DFT results

ordered In0.75Al0.25Sb (Cm, monoclinic), Cm configuration, 38% heteroatomic pairs | PBEsol | total energy with respect to the Cm configuration with 42% unlike-atom pairs 0.087 meV per atom
In3GaN4 (Pm) | HSE06 (remark: doubtful: it includes the strain energy of another functional's geometry) | total energy with respect to the Cm configuration with 42% unlike-atom pairs -7.182 meV per atom
GaAl3As4 (Cc) | LDA (remark: doubtful: it includes the strain energy of another functional's geometry) | total energy with respect to the Cm configuration with 42% unlike-atom pairs 0.011 meV per atom
ordered Sc0.25Al0.75N (Cm, monoclinic), Cm configuration, 46% heteroatomic pairs | PBE | total energy with respect to the Cm configuration with 42% unlike-atom pairs -10.12 meV per atom
ordered ZnS0.25Se0.75 (Cm, monoclinic), Cm configuration, 46% heteroatomic pairs | PBE+D3(BJ) (remark: doubtful: it includes the strain energy of another functional's geometry) | total energy with respect to the Cm configuration with 42% unlike-atom pairs -0.753 meV per atom
In4AsP3 (Cm), Cm order with 46% unlike pairs | PBE0 (remark: doubtful: it includes the strain energy of another functional's geometry) | total energy with respect to the Cm configuration with 42% unlike-atom pairs -0.919 meV per atom